Simulation summary

Task: estimate the HSE06 result for In7PAs4Sb2 in R3m.
Answer: calculated electronic gap between occupied and empty levels 0.086 eV

Task: estimate the PBEsol result for a (110) slab of K2 Ni1 O2 in I4/mmm (8.3 Å thick layer).
Answer: valence band maximum below the vacuum level 4.0 eV

Task: estimate the r2SCAN result for a (001) slab of Co8 Ir1 in I4/mmm (7.0 Å thick layer).
Answer: net magnetic moment μ 1.8 μB per atom

Q: What does r2SCAN give for C1 N3 Ti6 in P2_1/m?
A: The N(E) within ~0.4 eV of E_F is 0.439 states/eV per atom.

Task: estimate the PBEsol result for the (010) surface of Ti2RuCoSi2 in Pmn21 (12.2 Å film).
Answer: N(E) within ~0.2 eV of E_F 0.843 states/eV per atom

Task: estimate the r2SCAN result for neutral antisite Ti on the Al sublattice in Al1 Sb2 Ti5 in C2/c (32-site supercell).
Answer: N(E) within ~0.4 eV of E_F 0.955 states/eV per atom

Q: What does r2SCAN give for a (110) slab of Al1 Cu1 Nb1 in I4mm (16.2 Å thick layer)?
A: The N(E) within ~0.2 eV of E_F is 0.445 states/eV per atom.

Q: What does SevenNet-0 (machine-learned potential) give for a neutral Fe vacancy in Fe3PtNi4 in R-3m (32-atom cell, from the pure elements)?
A: The ΔE_f is 1.0 eV.

Q: What does rev-vdW-DF2 give for a neutral vacancy on the Zr sublattice in a sheet of S6 Ta1 Zr2 (27-site supercell) (remark: doubtful)?
A: The work function Φ is 6.6 eV.

Task: estimate the r2SCAN+SOC result for a neutral vacancy on the Al sublattice (4-fold site) in Al3 Hf2 Ni1 Rh2 Ti1 in Amm2 (27-atom supercell, referenced to the pure elements) (remark: doubtful: it includes the strain energy of another functional's geometry).
Answer: ΔE_f 3.0 eV

Q: What does r2SCAN-L give for neutral interstitial In in Ca5 Ga2 In1 in Fmmm (32-site supercell)?
A: The N(E) within ~0.4 eV of E_F is 0.706 states/eV per atom.

Task: estimate the PBEsol result for CoNiIr2 in P4/mmm.
Answer: net magnetic moment μ 0.4 μB per atom

Q: What does r2SCAN give for neutral antisite Ag on the Si sublattice in Ag2 La2 Si1 Sn1 in P3m1 (24-atom supercell, referenced to the pure elements) (remark: doubtful: it includes the strain energy of another functional's geometry)?
A: The ΔE_f is 1.2 eV.

Q: What does PBEsol give for a (100) slab of C1 Si7 in I-42m (5.2 Å thick layer)?
A: The work function Φ is 4.8 eV.

Task: estimate the LDA result for Sc4 Y1 in I4/m (remark: doubtful: it includes the strain energy of another functional's geometry).
Answer: formation energy from the elements 0.1 eV atom⁻¹

Task: estimate the BEEF-vdW result for a (001) slab of Au1 Sb1 Sn3 in P2_1/c (17.8 Å thick layer).
Answer: work function Φ 4.3 eV

Task: estimate the HSE06 result for Ga1 Li1 Pt1 Zr1 in F-43m.
Answer: calculated E_g 1.8 eV

Q: What does HSE06 give for a (110) slab of Bi1 Ni1 Zr1 in F-43m (11.0 Å thick layer)?
A: The work function Φ is 4.1 eV.

Task: estimate the vdW-DF-cx result for MgTiIrPt in I-4m2.
Answer: N(E) within ~0.4 eV of E_F 0.376 states/eV per atom

Task: estimate the GAM result for substitutional Sn on the Sb site in Al1 Cd1 Sb1 Se1 in R3m (1 of 16 replaced) (remark: doubtful: it includes the strain energy of another functional's geometry).
Answer: energy of substitution 1.4 eV

Task: estimate the r2SCAN result for substitutional Ca on the vanadium site in O4 V1 Y1 in I4_1/amd (1 of 6 replaced).
Answer: ⟨d_NN⟩ (dopant site, 4-fold coordination) 2.240 Å and relative change in volume per atom 1.884 %

Q: What does mBEEF give for a (10-11) slab of Ba1 Ca2 Mg2 Sn2 in R-3m (8.7 Å thick layer)?
A: The work function Φ is 3.3 eV.

Task: estimate the PBEsol result for the (10-10) surface of MgCd2Se3 in P-3m1 (10.3 Å film).
Answer: E_surf 0.7 J m⁻²

Task: estimate the rev-vdW-DF2 result for the (10-11) surface of Ti3Nb2Al2 in R-3m (7.6 Å film).
Answer: calculated E_g 0.0 eV

Q: What does PBEsol give for a (10-10) slab of Al3 As1 Sb2 in P6_3mc (7.3 Å thick layer)?
A: The E_vac − E_CBM is 4.1 eV.

Q: What does r2SCAN give for a (001) slab of Cu5 Pt2 in C2/c (17.0 Å thick layer)?
A: The N(E) within ~0.2 eV of E_F is 0.373 states/eV per atom.

Task: estimate the HSE12 result for a (10-10) slab of Al2 Au4 Cu1 Mg1 in R-3m (5.1 Å thick layer) (remark: doubtful: the cells may differ in a second way, such as a distortion that only some of them made, so their differences needn't come from the stated change).
Answer: N(E) within ~0.2 eV of E_F 0.243 states/eV per atom

Task: estimate the PBEsol+D3(BJ) result for Cd1 Mg2 O8 Zn5 in P3m1.
Answer: calculated maximum gap around the Fermi energy 0.348 eV and calculated electronic gap between occupied and empty levels 0.348 eV

Task: estimate the HSE06 result for a (100) slab of As2 Ba1 Nb1 Rh1 in I-4m2 (10.2 Å thick layer) (remark: doubtful: it includes the strain energy of another functional's geometry).
Answer: E_surf 1.2 J m⁻²

Q: What does HSE06 give for Ag1 Al2 Li1 S4 in I-4?
A: The calculated maximum gap around the Fermi energy is 3.912 eV and the calculated electronic gap between occupied and empty levels is 3.912 eV.

Task: estimate the PET-OMat-S (machine-learned potential) result for the (100) surface of HfTiSi in P4/nmm (11.2 Å film).
Answer: E_surf 2.1 J m⁻²

Q: What does r2SCAN give for neutral interstitial Sb in Co2 Sb3 in R-3c (in the cobalt-rich limit, using a cell of 30 atoms)?
A: The ΔE_f is 2.9 eV.